Computed values

Mo substituting for Ti (site 2 of 2) in Ti3GaO [Cmcm] (1 in 18) was studied in DFT-r2SCAN, where its energy of substitution equals 1.54 eV. Within r²SCAN+SOC, Zn substituting for Ga in HfZr2Ga2 [P4/mbm] (1 in 12) (remark: doubtful: it includes the strain energy of another functional's geometry) is found to have an energy of substitution of 1.10 eV. Selenium on the tellurium site (Se(Te)) (site 1 of 3) in Zn7S4Te3 [No. 160] (1 of 9 replaced) was studied in DFT-PBEsol (remark: doubtful: it relaxed to a cell whose proportions differ from the given one's by over 8%), where its energy of substitution equals -0.80 eV. Within r²SCAN+D3(BJ), boron on the oxygen site (B(O)) in yttrium copper oxide YCu6O8 [No. 225] (1 of 32 replaced) (remark: doubtful: it includes the strain energy of another functional's geometry) is found to have an energy of substitution of 0.07 eV. Within DFT-r2SCAN, tin on the bismuth site (Sn(Bi)) in intermetallic Au7Bi [No. 225] (1 of 4 replaced) (remark: doubtful) is found to have an energy of substitution of -0.69 eV. Within MACE-MPA-0 (machine-learned potential), cobalt on the nickel site (Co(Ni)) (5-fold site) in lanthanum nickel zinc silicide La2Ni3ZnSi4 [No. 21] (1 of 9 replaced) is found to have an energy of substitution of 0.29 eV. Within DFT-HSE06, tellurium on the arsenic site (Te(As)) in CdSnGePAs [No. 1] (1 of 7 replaced) is found to have an energy of substitution of 0.43 eV. Calcium on the magnesium site (Ca(Mg)) (site 6 of 6) in intermetallic Mg4YCu [No. 65] (1 of 32 replaced) was studied in DFT-r2SCAN, where its energy of substitution equals 0.36 eV. Within r²SCAN+SOC, Sn substituting for Si in Mg2Si [Fm-3m] (1 in 16) is found to have an energy of substitution of 0.01 eV. Silver on the strontium site (Ag(Sr)) in strontium zirconium titanium oxide Sr2ZrTiO6 [No. 12] (1 of 6 replaced) was studied in DFT-HSE06 (remark: doubtful: it includes the strain energy of another functional's geometry), where its energy of substitution equals 7.70 eV. Gallium on the titanium site (Ga(Ti)) in titanium carbide Ti2C [No. 141] (1 of 16 replaced) was studied in rMS-RPBEl (remark: doubtful: it includes the strain energy of another functional's geometry), where its energy of substitution equals 2.07 eV. Gold on the silver site (Au(Ag)) in strontium silver selenide SrAg3Se3 [No. 148] (1 of 12 replaced) was studied in rev-vdW-DF2 (remark: doubtful: it includes the strain energy of another functional's geometry), where its energy of substitution equals 0.44 eV. Within DFT-PBEsol, P substituting for Se in CdZn2SSe2 [I-4m2] (1 in 10) is found to have an energy of substitution of 1.91 eV. Li substituting for Hg (site 2 of 3) in CdHg3Te4 [R3m] (1 in 12) was studied in DFT (LDA) (remark: doubtful: it includes the strain energy of another functional's geometry), where its energy of substitution equals -0.89 eV. Silver on the copper site (Ag(Cu)) in strontium copper oxide SrCu2O3 [No. 65] (1 of 12 replaced) was studied in DFT-PBEsol, where its energy of substitution equals 1.27 eV. Arsenic on the germanium site (As(Ge)) (next to 2 Ge, 4 Hf and 3 Zr) in hafnium zirconium germanide HfZrGe2 [No. 26] (1 of 16 replaced) was studied in PET-OMat-S (machine-learned potential), where its energy of substitution equals -0.02 eV. Within MS-B86bl, W substituting for Al in B2 RuAl [Pm-3m] (1 in 16) (remark: doubtful: it includes the strain energy of another functional's geometry) is found to have an energy of substitution of 0.26 eV. P substituting for Se (4-fold site) in LaMo6Se8 [R-3] (1 in 16) was studied in r²SCAN+SOC (remark: doubtful: it includes the strain energy of another functional's geometry), where its energy of substitution equals 1.05 eV. Within DFT-r2SCAN, indium on the mercury site (In(Hg)) in Cd3HgS2Se2 [No. 160] (1 of 4 replaced) (remark: doubtful) is found to have an energy of substitution of -0.58 eV. Within r²SCAN+SOC, molybdenum on the titanium site (Mo(Ti)) (site 3 of 3) in magnesium titanium nitride MgTi5N6 [No. 12] (1 of 15 replaced) (remark: doubtful: it includes the strain energy of another functional's geometry) is found to have an energy of substitution of 3.02 eV. Iron on the indium site (Fe(In)) in lanthanum indium oxide La3InO6 [No. 36] (1 of 4 replaced) was studied in DFT-r2SCAN, where its energy of substitution equals -0.16 eV. Within PET-OMat-S (machine-learned potential), nickel on the chromium site (Ni(Cr)) in intermetallic V7Cr [No. 139] (1 of 4 replaced) is found to have an energy of substitution of -0.60 eV. Zr substituting for Co (site 1 of 2) in C14 TaCo2 [P63/mmc] (1 in 24) was studied in DFT-r2SCAN, where its energy of substitution equals 1.07 eV. Bismuth on the tin site (Bi(Sn)) (site 3 of 5) in SiSn [No. 5] (1 of 15 replaced) was studied in r²SCAN-L (remark: doubtful: it includes the strain energy of another functional's geometry), where its energy of substitution equals 0.89 eV.